Simulation summary

We ran r2SCAN+rVV10 on the V_Cl^0 defect in cobalt technetium chloride (CoTcCl6) (P-31m) (24-atom simulation cell) and found that its cell spin magnetic moment is 9 μB and its largest local spin magnetic moment μ_spin is 2.601 μB.